{"formula": "Ta3SiGe5", "sg": "C2", "xc": "DFT (PBEsol)", "heat of formation [eV/atom]": -0.35}
{"formula": "CaAu4Ag2", "sg": "I4/mmm", "xc": "r2SCAN-L", "remark": "doubtful: it includes the strain energy of another functional's geometry", "heat of formation [eV/atom]": -0.36}
{"formula": "WMoSeTe3", "sg": "Pmn21", "xc": "rVV10", "heat of formation [eV/atom]": -0.18}
{"formula": "Y4Co2Ni6SiGe7", "sg": "I-42m", "xc": "optPBE-vdW", "remark": "doubtful: it includes the strain energy of another functional's geometry", "heat of formation [eV/atom]": -0.66}
{"formula": "Ti3Ir2NiGaSi2", "sg": "Amm2", "xc": "MACE-MPA-0 (machine-learned potential)", "heat of formation [eV/atom]": -0.80}
{"formula": "Mg2ZnSSe2", "sg": "Cmc21", "xc": "HSE06 hybrid DFT", "heat of formation [eV/atom]": -1.27}
{"formula": "Cs2MgSn", "sg": "Cmcm", "xc": "vdW-DF", "heat of formation [eV/atom]": -0.37}
{"formula": "CrCo4", "sg": "I4/m", "xc": "r2SCAN meta-GGA", "remark": "doubtful", "heat of formation [eV/atom]": 0.14}
{"formula": "MgPt2Al", "sg": "P4/mmm", "xc": "DFT-LDA", "remark": "doubtful: it includes the strain energy of another functional's geometry", "heat of formation [eV/atom]": -0.96}
{"formula": "Ga4Te2SeS", "sg": "Pm", "xc": "PET-MAD-S 1.6+D3(BJ) (machine-learned potential)", "heat of formation [eV/atom]": -0.57}
{"formula": "LaScZn2", "sg": "P4/mmm", "xc": "r2SCAN+SOC", "heat of formation [eV/atom]": -0.35}
{"formula": "In2AsSb", "sg": "P4/nmm", "xc": "HSE06 hybrid DFT", "remark": "doubtful: it includes the strain energy of another functional's geometry", "heat of formation [eV/atom]": -0.01}
{"formula": "K2CdGeO4", "sg": "I-4", "xc": "vdW-DF2", "remark": "doubtful: it includes the strain energy of another functional's geometry", "heat of formation [eV/atom]": -1.78}
{"formula": "VMoPt12Pd2", "sg": "I4/mmm", "xc": "LAK", "remark": "doubtful: it includes the strain energy of another functional's geometry", "heat of formation [eV/atom]": -0.22}
{"formula": "Zr4Ta2Si3C2", "sg": "C2", "xc": "HSE06 hybrid DFT", "heat of formation [eV/atom]": -0.45}
{"formula": "Ca2Sc3Se6", "sg": "C2/m", "xc": "r2SCAN+D3(BJ)-ATM", "heat of formation [eV/atom]": -2.12}